Calculated properties

Task: estimate the rev-vdW-DF2 result for HfSSe on ZrS2 with the S plane at the interface (S-Hf-Se upward), sliding from AbC AcB to AbC BaC stacking (sites labeled bottom to top, uppercase for anions and lowercase for cations, strained to the same lattice parameter) (remark: not checked against measurements; sensitive to the choice of valence shells).
Answer: interlayer binding energy (in AbC AcB stacking) 17.82 meV/Å², sliding barrier (out of AbC AcB stacking) 12.50 meV per unit cell, sliding barrier per area (out of AbC AcB stacking) 1.073 meV/Å², sliding barrier (out of AbC BaC stacking) 11.19 meV per unit cell and peak interlayer shear stress (out of AbC AcB stacking) 251 MPa